DFT results

compound, space group, case, theory, remark, result
"Ir_3 on Si(111) terminated with 1 ML CH3, counted as one CH3 per top Si atom", -, no reaction with the surface, PBEsol, "the same calculation in r2SCAN+rVV10 missed its lab check; may include a change of the surface itself; rests on an intact structure that is metastable against reacting with the surface; the flat form may be barely stable, or a saddle", energy of the heaped or upright form less the flat-lying form -1.07 eV
P63mc phase of ZnO incorporating 2.6×10²¹ Al atoms per cm³ in place of 6.25% of its Zn atoms, -, "neutral dopants arranged periodically, fixed undoped r2SCAN cell, without spin-orbit interaction", LAK on r2SCAN geometries, not checked against measurements, "band velocity relative to the undoped band's (corrected for the array's band folding, at the Fermi surface) 0.99; spectral weight kept by the unfolded band (at the Fermi surface) 96 %; share of the band on Al (at the Fermi surface) 1.7 %; share of the band on the replaced atom before doping (at the Fermi surface) 2.7 %"
H_int inside the layer in free-standing InSe monolayer, -, -, HSE06, not checked against measurements, formation energy when neutral (from H2 gas) 1.54 eV
gaseous Ti(NEtMe)2⁻, -, "doublet, anion of: bis(ethylmethylamido)titanium", ωB97X-D3(BJ), -, zero-point energy 5.947 eV
originally adsorbate-free (111) facet of bixbyite In2O3 after an uptake of 3.4 HF per nm², -, "removal of one surface atom as H2O(g), 1.78 nm² slab cell", RPBE//r2SCAN+rVV10, "not checked against measurements; a rebuilt layer, which a real surface needn't reach; an upper bound", "removal energy (at the easiest site found, with any ligands taken from the surface) 0.69 eV"
amorphous oxide of Ga and Zn in the atomic ratio 1:1, -, "O atom (neighbours Ga at 1.81 Å (which has 3 O), Zn at 1.88 Å (4 O), Zn at 1.93 Å (5 O); 2.7 Å from the defect) at an O vacancy holding one H (charge 0; as H on metal; the missing O was bonded to 2 Ga and 1 Zn; nearest metals Zn at 1.8 Å, Ga at 1.9 Å, Zn at 2.5 Å, Ga at 2.8 Å and Ga at 3.3 Å)", LAK on r2SCAN geometries, not checked against measurements; a learned potential made the glass; this form is never the stable one in HSE06, isotropic ¹⁷O hyperfine coupling -49.9 MHz; principal ¹⁷O hyperfine value (smallest in size) -38.9 MHz; principal ¹⁷O hyperfine value (middle in size) -39.2 MHz; principal ¹⁷O hyperfine value (largest in size) -71.5 MHz
"breaking of the Si-Ge bond in a cluster model of SiGe, Si(GeH3)F2-GeH3, on reaction with F⁻ in the aqueous phase", -, "3 additional explicit water molecules, 1 M etchant, associative mechanism", PBE0-D3(BJ)/SMD//B3LYP-D4, "this method missed its lab check; no saddle was found, so a constrained structure stands in for it; in ωB97M-V/SMD it lies below a neighboring minimum, so is no barrier from that side", "Gibbs energy of the third transition state relative to the separated reactants (Si-O forms, 25 °C) 37.1 kJ/mol"
NiSi, Pnma, Sn dopant on a Si site (Sn(Si)), r²SCAN, -, Bader charge of Sn 0.60 e; magnetic moment of Sn 0.0 μB; relaxation volume 9.8 Å³; shortest Sn-Ni distance 2.44 Å; shortest Sn-Si distance 2.77 Å
solid Pd(C8H5F3NO)2 (C8H5F3NO has SMILES [O-]C(=Cc1ccccn1)C(F)(F)F), -, "molecular crystal, space group P-1, Z = 2 in the primitive cell", r2SCAN-D4//rev-vdW-DF2, the same calculation in rev-vdW-DF2 missed its lab check on differences between like compounds, static sublimation energy (no vibrations) 147.6 kJ/mol; sublimation enthalpy at 298 K (estimated as the static energy minus 2RT) 142.6 kJ/mol; D4 dispersion part of the static sublimation energy 90.6 kJ/mol
clean (100)-oriented TiN surface, -, "reaction [C2H3O2]* + MoOCl4 → Cl* + [C2H3O2]MoOCl3* at a full inhibitor layer of acetic acid (bound by AcOH → C2H3O2* + ½ H2; 5.6 per nm²), 1.78 nm² surface unit cell, gas-phase pressure of 10 Pa", transition-state theory on optB88-vdW//r2SCAN+rVV10, "not checked against measurements; an unconfirmed saddle; each molecule is taken to wait as the bound ion; the adsorbed precursor is ionized, so this holds only at about one per cell; with estimated vibrations", "Arrhenius activation energy of the reaction from the adsorbed state (400 °C) 2.19 eV; log10 of the rate constant of the reaction from the adsorbed state in s⁻¹ (400 °C) -5.5; log10 of the forward rate per site in s⁻¹, ignoring the reverse reaction (400 °C) -5.5"
aqueous Si-N acid hydrolysis of Si(NH2)3-N(SiH3)2 (SiN cluster model) with H3O⁺, -, "3 additional explicit water molecules, 1 M etchant, associative mechanism", ωB97M-V/SMD//B3LYP-D4, this method missed its lab check, electronic energy of the third intermediate relative to the separated reactants (adduct) -191.4 kJ/mol; electronic energy of the fourth transition state relative to the separated reactants (H transfer) -117.8 kJ/mol; electronic energy of the fourth intermediate relative to the separated reactants (adduct) -118.8 kJ/mol; electronic energy of the fifth transition state relative to the separated reactants (H transfer) -108.3 kJ/mol; electronic energy of the fifth intermediate relative to the separated reactants (adduct) -128.8 kJ/mol; electronic energy of the sixth transition state relative to the separated reactants (Si-N breaks) -119.9 kJ/mol
"HfCp2Me2 adsorbed on Co(0001), with a full layer of H in fcc hollows", -, "molecular adsorption, coverage 1.19 nm⁻²", r2SCAN+rVV10, -, deformation energy of the surface 0.00 eV; deformation energy of the adsorbate 0.00 eV; interaction energy of the deformed adsorbate and surface -0.66 eV; nonlocal dispersion term of the adsorption energy -0.59 eV
Zr, P63/mmc, W on Zr's site, optB86b-vdW on r2SCAN geometries, not checked against measurements, solution energy (against bulk W) 1.36 eV
the reaction 3 Al(CH3)3(g) + NiCl2(g) → NiAl(s) + 2 Al(CH3)2Cl(g) + 5 CH3(g), -, -, CCSD(T) with measured sublimation enthalpies and rev-vdW-DF2's formation energy of the solid, -, reaction enthalpy at 298 K 3.35 eV
S-for-Si substitution at the (103)[010] symmetric tilt grain boundary in MoSi2 with the C11b structure, -, solute concentration at the boundary of 1 atom/0.99 nm², PBEsol, not checked against measurements, Rice-Wang change in the work of separation per solute atom (negative if embrittling) (solute at its most stable site on either fracture surface) -2.02 eV
reaction Co(tmeda)Cl2(g) + 4 SiH3Cl(g) → CoSi2(s) + tmeda(g) + 2 SiHCl3(g) + 5 H2(g), -, tmeda: tetramethylethylenediamine, ωB97M(2) with measured sublimation enthalpies and rev-vdW-DF2's formation energy of the solid, the same calculation in ωB97M-V missed its lab check, reaction enthalpy at 298 K -2.03 eV
nitrided SiO2/4H-SiC(11-20), -, N atom (bonded to 3 Si at 1.70 to 1.81 Å; 1.7 Å from the defect's centre; 0.9 Å into the 4H-SiC from the interface) at a Si dangling bond (backed by two C and one N) (charge +1; 0.9 Å into the 4H-SiC from the interface) in a stack, PBEsol ΔSCF on HSE06 geometries, atoms' shifts narrowly missed their lab check; one small model of the interface, "core-level N 1s binding energy (from the valence band maximum of 4H-SiC, calibrated to one measured line) 397.64 eV"
"Mo(C6H6)(CO)3(ads) → Mo(CO)3(ads) + C6H6(ads) on O-covered Mo(110), initial O coverage 11.4 atoms nm⁻²", -, slab cell with a surface area of 1.75 nm², rev-vdW-DF2, "this method missed its lab check on clean surfaces' barriers; the layer has a lower arrangement that the search missed; the surface itself rearranges; the layer rearranges into a higher form than its reference, and a lower one may exist; only an estimate, as no saddle converged; the clean surface's cell may differ in width; the clean surface's value is doubtful", "energy of the transition state less that on the clean surface, both relative to the gas 4.79 eV"
HF attack on a SiH3-SnH3 cluster representing SiGeSn with Si–Sn bond rupture in aqueous medium, -, "3 additional explicit water molecules, 1 M etchant, associative mechanism", DLPNO-CCSD(T)/CBS//B3LYP-D4 plus ωB97M-V/SMD solvation, "this method missed its lab check; the change with temperature is unreliable; rough, as its top isn't a saddle", "log10 of the Eyring rate per bond in s⁻¹ (80 °C, 1 mol/L of etchant) -0.6"
clean W(110) surface, -, "inhibitor layer of 1-hexene (bound by BuCHCH2 → C6H11* + ½ H2), in-plane cell area 1.48 nm²", r2SCAN+rVV10, this method missed its lab check on layers' densities and losses, saturation coverage (until sites run out or further molecules gain over 1.9 eV less than the first) 3.4 molecules per nm²
monoclinic HfO2, P2_1/c, "H–La complex (H(i)–La(Hf)), total magnetic moment 2 μB for q = +2 and 1 μB for q = +1", HISS, the same atoms are lower as another defect; the host also self-traps holes; such values missed their lab check, vertical photoionization energy (hole release from charge +2) 2.27 eV
a-WO3 with 4.1 OH/nm² (W native oxide model), -, "reaction Ru(tmm)(CO)3 → Ru(tmm)(CO)2* + CO (Ru(tmm)(CO)3 = tricarbonyl(trimethylenemethane)ruthenium) at a full inhibitor layer of (dimethylamino)trimethylsilane (bound by SiMe3(NMe2) + H* → SiC3H9* + C2H7N; 2.7 per nm²), less one molecule per cell,, 1.46 nm² surface unit cell, gas-phase pressure of 10 Pa", transition-state theory on rev-vdW-DF2//r2SCAN+rVV10, not checked against measurements; an unconfirmed saddle; one patch of a glass that a learned potential made; with estimated vibrations, "log10 of the net rate per site in s⁻¹, ignoring competing reactions (150 °C) -13.5; log10 of the net rate per site in s⁻¹, ignoring competing reactions (250 °C) -10.9; log10 of the net rate per site in s⁻¹, ignoring competing reactions (350 °C) -9.1"
TiCl4* + SiCl3* -> TiCl3* + SiCl4* on Si-terminated C54-TiSi2 (111), -, -, RPBE//rev-vdW-DF2, further bonds break past the saddle, activation barrier from the separately adsorbed reactants 0.84 eV
beta-Si3N4, P63/m, "C on Si's site, charge -1, spin 1/2, about C1 symmetry, nucleus: Si with 4 N at 1.73 to 1.75 Å, 2.71 Å from the atom with the most spin", r2SCAN on HSE06 geometries, this charge is never the stable one, net spin on the atom (in its Voronoi cell) 0.017 electrons
the reactant complex of the gas-phase protolysis WCl6 + N2H4 → W(NH2NH)Cl5 + HCl, -, singlet, PBE0-D3(BJ)//ωB97X-D3(BJ), not checked against measurements, enthalpy at 298 K relative to the separated reactants -27.7 kJ/mol
single Cu_ad on clean Al2O3(0001) (α phase), -, -, transition-state theory on rev-vdW-DF2 with r2SCAN+rVV10's prefactor, the same calculation in r2SCAN+rVV10 missed its lab check on barriers, rate per path of hopping in the easiest direction (25 °C) 7.1e+08 s⁻¹; rate per path of hopping in the easiest direction (100 °C) 3.4e+09 s⁻¹; rate per path of hopping in the easiest direction (250 °C) 2.1e+10 s⁻¹; rate per path of hopping in the easiest direction (400 °C) 5.6e+10 s⁻¹
the first transition state in the aqueous cleavage of the Si-Si bond of Si(SiH3)F2-SiH3 (a cluster model of silicon) by water (helped by F⁻), -, "3 further explicit waters, etchant at 1 mol/L, associative path; at this point: Si-O forms and 2 H transfers", B3LYP-D4/C-PCM, -, Si-Si distance (bond to the leaving group) 2.355 Å; magnitude of the imaginary frequency 675 cm-1; Si-O distance (forming bond) 1.931 Å; angle between the forming bond and the bond to the leaving group 91 degrees
hexagonal GaN, -, "Ti in an interstitial position (Ti(i)), q = +1, S = 3/2, approximately C_3v symmetry", r2SCAN on HSE06 geometries, the ground state is unsure, net spin on all the Ga atoms 0.46 electrons; net spin on all the N atoms 0.70 electrons; net spin on all the Ti atoms 1.83 electrons
layered hexagonal (held flat) Al0.75Sc0.25N with compensating vacancies on 4.17% of the cation sites and compensating vacancies on 4.17% of the N sites, -, "stress-free, Al34Sc12N46 SQS supercell, one configuration", PBEsol, -, lattice constant a 3.400 Å; lattice constant c 4.266 Å
gas-phase dissociation triaz → (CH3)2CHNNNC(CH3)2 + H, -, "parent molecule: the neutral radical of the 1,3-diisopropyltriazenido ligand", ωB97M-V//ωB97X-D3(BJ), not checked against measurements, bond dissociation energy at 0 K 1.46 eV
P42/nmc tetragonal HfO2 containing 6.25% cerium on the metal sites, -, "epitaxial constraint: polar phase (001), biaxial strain -1%, orientation of lowest energy for this phase, 1 SQS, Hf30Ce2O64", r2SCAN+rVV10, -, mean Born effective charge of Ce 5.35 e; mean Born effective charge of Hf 5.31 e; mean Born effective charge of O -2.66 e
InGaZnO4 quenched into the amorphous state at 270 K ps⁻¹, -, "Zn atom (bonded to 4 O; to 5 O without the defect; 3.71 Å from the defect) at an O vacancy holding one H (charge +1; as H on metal; the missing O was bonded to 1 In, 1 Ga and 2 Zn; nearest metals Ga at 1.9 Å, In at 2.2 Å, Zn at 2.3 Å, Zn at 2.5 Å and Zn at 3.6 Å)", HSE06 on r2SCAN geometries, such values missed their lab check; a learned potential made the glass; includes a lasting rearrangement of the glass, quadrupole coupling C_Q of ⁶⁷Zn 21.4 MHz